DFT results

When TiV2P2S (P63/mmc) (double counting: fixed, kelvin: 600) is calculated with PBEsol+DMFT at 600 K with a fixed double counting, the magnetic ions' share of the states at the poorer edge of the gap by DMFT, taken as 0 if there is no gap or a wide band sets it is 0.0 %.